Computed values

According to PBEsol, the Sn interstitial (Sn(i)) in zincblende gallium monoarsenide (F-43m) (in the lowest form on its migration path) (remark: a rival form or path lies close; the same calculation in r2SCAN missed its lab check) has a relaxation volume (charge +2, Fermi level at the valence band top) of 33.8 Å³ and a relaxation volume (charge +2, Fermi level at the conduction band bottom) of 68.1 Å³.
According to RPBE on rescaled r²SCAN geometries, a free-standing 0.18 nm thick (010) film of TiSi (Pnma) (1 atomic layer) (remark: partly reconstructed from the ideal cut; functionals differ widely on its moments) has a largest atomic magnetic moment of 0.47 μB, a lowest atomic magnetic moment (negative if opposed to the largest) of -0.47 μB and a net sum of the atomic magnetic moments (per 4-atom cell) of 0.00 μB.
According to LC-ωPBE-D3(BJ)/SMD//B3LYP-D4 with no outer waters, the aqueous equilibrium [Cu(H2O)4]⁺ + CH3S⁻ ⇌ [Cu(CH3S)(H2O)2] + 2 H2O (ligand, in any protonation state: methanethiolate) (remark: the same calculation in ωB97M-V/SMD missed its lab check; the method's mean absolute error on like measurements is 8.8 log units) has a log10 of the binding constant at 25 °C of 22.7.
At the r2SCAN level, an O vacancy (charge +1; the missing O was bonded to 1 In and 2 Ga; nearest metals In at 2.0 Å, Ga at 2.0 Å, Ga at 3.1 Å, Ga at 3.1 Å and Ga at 3.5 Å) in amorphous In-Ga-O with In:Ga = 1:5 (remark: not checked against measurements; a learned potential made the glass; this form is never the stable one in HSE06) shows a standard deviation of the whole ESR pattern from In, Ga and H hyperfine splittings of 315.6 mT, a standard deviation of the whole ESR pattern from In, Ga and H hyperfine splittings (without the nucleus that adds most) of 42.9 mT and a participation ratio of the spin (as a share of a cell of about 180 atoms) of 0.046.